Simulation summary

tetragonal ZrTi₂AgN (space group P4/mmm, #123), neutral Ti(Ag) defect, 30-atom simulation cell by r²SCAN → average DOS within approximately ±0.4 eV of the Fermi level 0.765 states/eV per atom
tetragonal La₂Sb (space group P4/nmm, #129) by HSE06 → average DOS within approximately ±0.4 eV of the Fermi level 0.820 states/eV per atom